Calculated properties

Task: estimate the r2SCAN result for GaSb in F-43m (under a constant hydrostatic pressure of 4 GPa, in shear on (111) along [11-2], other stresses relaxed, stress and strain counted from the hydrostatic state).
Answer: minimum phonon frequency over q-points commensurate with a small supercell at a shear strain of 21% (excluding acoustic modes at Γ, imaginary given as negative) 1.33 THz

Task: estimate the r2SCAN result for vanadium silicide (VSi2) in P6222, No. 180 (C40 crystal, shear plane (0001), shear direction [01-10], cell otherwise free to relax).
Answer: minimum optical phonon frequency at Γ (21% shear strain, imaginary shown as negative) 1.60 THz